First-principles data

| crystal | symmetry | method | result |
|---|---|---|---|
| O7 Sc2 Ti2 | Fd-3m | r²SCAN | formation energy -3.48 eV/atom |
| Ga3 Li2 Ni1 | P-3m1 | r²SCAN | density 5.96 g/cm³; energy above competing phases 100 meV/atom; cohesive energy 3.01 eV/atom; states at Fermi level 0.33 per eV per atom |
| Sc2CO | R-3m | r2SCAN+rVV10 | formation energy -2.17 eV/atom |
| Ge1 Pt1 Se1 | P213 | r2SCAN+rVV10 | calculated band gap 0.85 eV |
| Cu5 Li2 Zn5 | P3m1 | r²SCAN | ratio of the second-greatest to the greatest of the three principal plasma energies 1; share of sunlight that a flat surface absorbs 17 %; transmittance of daylight through a film 10 nm thick 49 %; plasmonic quality −ε1/ε2 at 532 nm 1.84; reflectance at 532 nm 75 %; contrast of the reflectance between polarisations at 532 nm 1 points |
| Os1 P4 Pt1 (1 0 0) | P21 | r²SCAN | surface energy 1.24 J/m2 |
| Ag7 Hg1 O24 Ta7 Zr1 | R3 | r2SCANh | calculated band gap 3.01 eV |
| NaMg5CdInO8 | Immm | r2SCANh | calculated least direct gap 4.28 eV; density 4.95 g/cm³; energy above competing phases 90 meV/atom |